First-principles data

According to r²SCAN ΔSCF on r²SCAN+rVV10 geometries, a surface Hf atom (bonded to 5 O, and to Cl of the adsorbate; 1.7 Å below the adsorbate-free surface's top heavy atom) beside reacted HfCl4 (split into Cl3Hf (on Hf and O) and Cl (on Hf)) on pristine am-HfO2 surface (adsorbate coverage of 0.84 per nm²) (remark: its lab check passed, but had no case like this; one small patch, and a learned potential made the glass; its calibration, in a metal, may not carry over; other products may be lower; less sure for a transition metal in a compound) has a Hf 4f7/2 binding energy (referenced to the vacuum level of the adsorbate-free surface, calibrated to one measured line) of 22.05 eV.